Calculated properties

At the MACE-MPA-0 (machine-learned potential) level, trigonal PdBaSbO6 (P312) shows a lowest ω<sub>opt</sub>(Γ) (< 0 if imaginary) of 81.75 1/cm.
At the N12 level, a neutral Ca self-interstitial (Ca<sub>i</sub>) in 6H-Ba<sub>3</sub>CaRu<sub>2</sub>O<sub>9</sub> (30-site supercell, all Δμ = 0 relative to the elemental phases) (remark: not the ground state; doubtful: it includes the strain energy of another functional's geometry) shows a formation enthalpy of -0.57 eV.
At the r²SCAN level, Fe on the Si site (Fe<sub>Si</sub>) in low quartz (silica) (1 in every 9 substituted) shows a total magnetic moment per cell of 4 Bohr magnetons and a largest local magnetic moment (spin contribution) of 3.106 Bohr magnetons.
According to HSE, a (100) slab of Ba<sub>2</sub>CaS<sub>3</sub> (Immm, orthorhombic) (8.6 Å thin film) has a mean distance to the closest neighbouring atom of 2.853 Å, a slab thickness between the outermost nuclei of 6.557 Å and a shortest interatomic distance of 2.670 Å.
According to GGA-PBEsol, the (010) surface of Rh2B (Pnma) (5.7 Å film) has an electron work function of 5.14 eV.
At the SevenNet-l3i5+D3(BJ) (machine-learned potential) level, In<sub>2</sub>Ga<sub>2</sub>Te<sub>3</sub>S<sub>3</sub> (Cm, monoclinic) shows a G<sub>H</sub> of 10.77 GPa, an aggregate Young's modulus Y (VRH) of 28.65 GPa, a highest zone-center phonon frequency of the computed cell of 299.2 1/cm, a formation energy referenced to the Cmc21 phases of InGaS<sub>3</sub> and InGaTe<sub>3</sub> of 32.05 meV atom⁻¹ and a Voigt-Reuss-Hill Poisson ratio ν<sub>VRH</sub> of 0.331.
According to HSE, a neutral Ni self-interstitial (Ni<sub>i</sub>) in La<sub>3</sub>Pt<sub>2</sub>NiIn<sub>3</sub> (P31m, trigonal) (supercell of 27 atoms) (remark: doubtful: the average over energy may be far from the value at the Fermi level itself, and can even change the other way) has a density of states within about 0.4 eV of the Fermi energy of 0.513 states/eV per atom.
At the HSE level, a neutral Sn vacancy in TiNb2Sn (P42/mmc) (32-atom cell, from the pure elements) (remark: doubtful: it includes the strain energy of another functional's geometry) shows a formation enthalpy of 4.84 eV.
According to r²SCAN, a (11-20) slab of Ge<sub>3</sub>SeTe<sub>2</sub> (P3m1, trigonal) (6.1 Å thin film) has an electron affinity χ of 4.31 eV.
At the PET-MAD-S 1.6+D3(BJ) (machine-learned potential) level, geikielite (magnesium titanate) (R-3, rhombohedral) shows a G<sub>H</sub> of 94.48 GPa, an aggregate Young's modulus Y (VRH) of 239.9 GPa, an elastic stiffness coefficient c<sub>11</sub> of 329.5 GPa, an elastic stiffness coefficient c<sub>12</sub> of 137.1 GPa, an elastic stiffness coefficient c<sub>13</sub> of 89.46 GPa and an elastic stiffness coefficient c<sub>33</sub> of 283.7 GPa.
According to HSE, P on the Ge site (P<sub>Ge</sub>) (site 4 of 4) in Sn<sub>5</sub>Ge<sub>7</sub> (P-4m2, tetragonal) (1 in every 14 substituted) has a density of states within about 0.4 eV of the Fermi energy of 0.169 states/eV per atom.
At the DFT-LDA level, Sr<sub>4</sub>SiGe<sub>3</sub>F<sub>4</sub> (Pm, monoclinic) (remark: doubtful: it includes the strain energy of another functional's geometry) shows a ΔH<sub>f</sub> of -2.43 eV/atom.
At the GGA-PBEsol level, Mg<sub>2</sub>ScZn (I4/mmm, tetragonal) shows a V/N of 19.8 Å³/atom.
According to r²SCAN+SOC, a (11-20) slab of ZnInAsSe (R3m, rhombohedral) (8.3 Å thin film) (remark: doubtful: it includes the strain energy of another functional's geometry) has a specific surface energy of 0.45 J/m2.
At the DFT-LDA level, Ge<sub>3</sub>Si<sub>2</sub>C (I-4m2, tetragonal) shows a θ<sub>D</sub> from elastic constants of 511.9 K.
At the r²SCAN level, a (010) slab of Pt<sub>3</sub>Ni<sub>4</sub> (Immm, orthorhombic) (7.1 Å thin film) shows a mean distance to the closest neighbouring atom of 2.509 Å, a slab thickness between the outermost nuclei of 5.297 Å and a shortest interatomic distance of 2.453 Å.